DFT results

Calculations on Ge2SeS (space group P2_1/m, No. 11) with r2SCAN yield a V/N of 23.4 A^3/atom.

Calculations on Li2V3Si3O10 (space group C2/c, No. 15) with r2SCAN+U yield a V/N of 10.8 A^3/atom.